{"formula": "beta-WB", "sg": "Cmcm", "case": "-1.6% [010] uniaxial strain", "xc": "HSE06", "electronic density of states near the Fermi level (within about 0.2 eV) [states/eV per atom]": 0.304, "average electron speed at the Fermi level [10⁵ m/s]": 8.190, "strain energy Es [meV/atom]": 3.451, "stress along the uniaxial loading direction (positive for tension) [GPa]": -6.926}
{"formula": "rhombohedral Cu6Ge", "sg": "R-3m", "case": "fixed Cu6Sn cell", "xc": "SG4", "electronic density of states near the Fermi level (within about 0.2 eV) [states/eV per atom]": 0.302}
{"formula": "tetragonal CaFeIrGe2", "sg": "I-4m2", "xc": "HISS", "electronic density of states near the Fermi level (within about 0.2 eV) [states/eV per atom]": 0.293, "spin polarisation in the vicinity of the Fermi level [%]": 27.57, "maximum local spin moment [Bohr magnetons]": 2.644}
{"formula": "monoclinic Pt2AuCu2Pd3", "sg": "C2/m", "case": "+2.4% [010] uniaxial strain", "xc": "r²SCAN", "electronic density of states near the Fermi level (within about 0.2 eV) [states/eV per atom]": 0.750, "strain energy Es [meV/atom]": 2.726, "stress along the uniaxial loading direction (positive for tension) [GPa]": 2.716}
{"formula": "trigonal Hf3S2Te4", "sg": "P3m1", "xc": "rev-vdW-DF2", "electronic density of states near the Fermi level (within about 0.2 eV) [states/eV per atom]": 0.240}
{"formula": "CoNiIn6", "sg": "P4/mmm", "xc": "r²SCAN", "electronic density of states near the Fermi level (within about 0.2 eV) [states/eV per atom]": 0.538, "spin polarisation in the vicinity of the Fermi level [%]": -24.32, "maximum local spin moment [Bohr magnetons]": 1.273}
{"formula": "rhombohedral Lu2CS", "sg": "R-3m", "xc": "r2SCAN-L", "electronic density of states near the Fermi level (within about 0.2 eV) [states/eV per atom]": 0.035}
{"formula": "orthorhombic Ga4AsTe3", "sg": "Cmmm", "xc": "PBEsol", "electronic density of states near the Fermi level (within about 0.2 eV) [states/eV per atom]": 0.299}
{"formula": "Sn2C5Si", "sg": "Pmm2", "xc": "r2SCAN+rVV10", "electronic density of states near the Fermi level (within about 0.2 eV) [states/eV per atom]": 0.229}
{"formula": "tetragonal Au2InSn", "sg": "P4/mmm", "case": "fixed Au2AgSn cell", "xc": "PBEsol", "electronic density of states near the Fermi level (within about 0.2 eV) [states/eV per atom]": 0.399}
{"formula": "β-MoGe2", "xc": "r2SCAN+SOC", "electronic density of states near the Fermi level (within about 0.2 eV) [states/eV per atom]": 0.157, "average electron speed at the Fermi level [10⁵ m/s]": 4.214}
{"formula": "rhombohedral NbMo2Ni", "sg": "R-3m", "xc": "vdW-DF-cx", "electronic density of states near the Fermi level (within about 0.2 eV) [states/eV per atom]": 0.977, "average electron speed at the Fermi level [10⁵ m/s]": 4.037}
{"formula": "Ti7Mo", "sg": "P4/mmm", "xc": "PBEsol", "electronic density of states near the Fermi level (within about 0.2 eV) [states/eV per atom]": 2.006}
{"formula": "tetragonal VNi3Se4", "sg": "P-42m", "case": "+2% equibiaxial strain in (001), other strain components zero", "xc": "HSEsol", "electronic density of states near the Fermi level (within about 0.2 eV) [states/eV per atom]": 0.725, "strain energy Es [meV/atom]": 4.732, "mean in-plane stress σ∥ (positive = tensile) [GPa]": 1.899}
{"formula": "Ta2MoGe2Si4", "sg": "C2", "case": "at 9 GPa", "xc": "r²SCAN", "electronic density of states near the Fermi level (within about 0.2 eV) [states/eV per atom]": 0.289}
{"formula": "monoclinic YAuGa", "sg": "C2/m", "xc": "HSE12s+SOC", "electronic density of states near the Fermi level (within about 0.2 eV) [states/eV per atom]": 0.323}
{"formula": "tetragonal ordered Hf0.5Ti1.5N", "sg": "P4mm", "case": "+2.25% [001] uniaxial strain", "xc": "vdW-DF3-opt2", "electronic density of states near the Fermi level (within about 0.2 eV) [states/eV per atom]": 0.500}
{"formula": "SrZn2Au2Al2", "sg": "R-3m", "xc": "WC", "electronic density of states near the Fermi level (within about 0.2 eV) [states/eV per atom]": 0.424}
{"formula": "tetragonal Co2HfSi2", "sg": "I4/mmm", "xc": "r²SCAN", "electronic density of states near the Fermi level (within about 0.2 eV) [states/eV per atom]": 0.428}
{"formula": "tetragonal Cd6InSb", "sg": "I4/mmm", "case": "fixed Au6InSb cell", "xc": "PBEsol", "remark": "doubtful", "electronic density of states near the Fermi level (within about 0.2 eV) [states/eV per atom]": 0.405}
{"formula": "tetragonal IrO2", "sg": "P4_2/mnm", "case": "+2.25% shear deformation between [110] and [001]", "xc": "HISS", "electronic density of states near the Fermi level (within about 0.2 eV) [states/eV per atom]": 0.362, "strain energy Es [meV/atom]": 2.106, "shear stress component [GPa]": 2.869}
{"formula": "tetragonal RuCo4Ga3", "sg": "P4/mmm", "xc": "r²SCAN", "electronic density of states near the Fermi level (within about 0.2 eV) [states/eV per atom]": 0.623, "spin polarisation in the vicinity of the Fermi level [%]": -1.35, "maximum local spin moment [Bohr magnetons]": 1.264}
{"formula": "Ru4CuGa5", "sg": "P4/mmm", "xc": "AM05", "electronic density of states near the Fermi level (within about 0.2 eV) [states/eV per atom]": 0.634}
{"formula": "monoclinic Sr2Pt6Sn", "sg": "C2/m", "case": "fixed Sr2Ni6Sn cell", "xc": "HSE06", "electronic density of states near the Fermi level (within about 0.2 eV) [states/eV per atom]": 0.233}